First-principles data

low-density non-crystalline InGaZnO4 (mass density 5.24 g/cm³), O atom (bonded to 2 In and 1 Ga; 2.87 Å from the defect) at an O vacancy (charge 0; the missing O was bonded to 2 In and 1 Zn; nearest metals In at 1.8 Å, Zn at 2.1 Å, In at 2.5 Å, Ga at 3.1 Å and Ga at 3.6 Å); HSE06 on r2SCAN geometries (remark: such values missed their lab check; a learned potential made the glass); C_Q(¹⁷O) 5.96 MHz